Simulation summary

At the HSE06 level, a Ge atom (bonded to 4 Si at 2.39 to 2.40 Å; 3.8 Å from the defect's centre; 6.2 Å into the Si0.75Ge0.25 from the other interface) at a Ge vacancy (charge 0; 7.6 Å into the Si0.75Ge0.25 from the interface) in a stack of heteroepitaxial Si$_{0.75}$Ge$_{0.25}$ on Si(001) constrained to the substrate's in-plane lattice constant (remark: one small model of the interface) shows an IAO atomic charge of germanium in the electronic ground state of -0.09 e. At the HSE06 level, a Ge atom (bonded to 3 Si at 2.39 to 2.47 Å; 2.1 Å from the defect's centre; 7.4 Å into the Si0.75Ge0.25 from the interface) at a Ge vacancy (charge -1; spin moment 1 μB; 6.3 Å into the Si0.75Ge0.25 from the interface) in a stack of SiO2 on Si0.75Ge0.25(001) strained to Si (remark: one small model of the interface; the alloy is an ordered stand-in) shows an IAO atomic charge of germanium in the electronic ground state of -0.22 e.